DFT results

We ran r2SCAN+rVV10//rev-vdW-DF2 on F* on Si-terminated Mo3Si(110) pre-covered with 14.8 F nm⁻² (surface cell area 1.35 nm²) (remark: the same calculation in rev-vdW-DF2 missed its lab check on clean surfaces; the surface itself rearranges; the layer has a lower arrangement that the search missed; may include a further rebuilding of the surface) and found that its surface binding energy of the adsorbate, Eb (negative if bound) is -4.62 eV.

We ran rev-vdW-DF2 on SiH3N(CH3)2 adsorbed on Si-terminated MnP-type RhSi(011) (axes b < a < c) precovered with 3.8 CH2CHCH2 per nm² (surface cell area 1.58 nm²) (remark: this method missed its lab check on clean surfaces; the layer rearranges into a higher form than its reference, and a lower one may exist; an adsorbed state may be short-lived; it may split as it lands; the layer has a lower arrangement that the search missed) and found that its surface binding energy of the adsorbate, Eb (negative if bound) is -0.66 eV and its adsorption energy relative to that on the clean surface (positive = destabilized) is 1.10 eV.

When SF6 adsorbed on a free monolayer of WS2 (coverage 0.72 per nm², intact) is calculated with rev-vdW-DF2//r2SCAN+rVV10 (remark: not checked against measurements), the adsorption energy, negative when adsorption is favourable is -0.18 eV.

When RhCl(CO)2 adsorbed on Rh(211) precovered with 11.2 H per nm² (1.07 nm² cell) is calculated with RPBE//rev-vdW-DF2 (remark: the same calculation in rev-vdW-DF2 missed its lab check on clean surfaces), the surface binding energy of the adsorbate, Eb (negative if bound) is -1.97 eV.